Computed values

ordered Mg<sub>0.5</sub>Cd<sub>0.5</sub>Se (P-4m2) by DFT-HSE06 => ρ<sub>calc</sub> 4.426 g/cm3, avg. NN distance r<sub>NN</sub> 2.600 angstrom, mean Cd–neighbor distance (4 nearest neighbors) 2.656 angstrom, mean Mg–neighbor distance (4 nearest neighbors) 2.582 angstrom
Y<sub>3</sub>Cu<sub>4</sub>Ga<sub>4</sub> (Immm) by DFT-r2SCAN => ρ<sub>calc</sub> 6.754 g/cm3, avg. NN distance r<sub>NN</sub> 2.637 angstrom, lattice parameter a 4.142 angstrom, cell length b 6.752 angstrom, unit-cell edge length c 14.06 angstrom, mean Cu–neighbor distance (6 nearest neighbors) 2.658 angstrom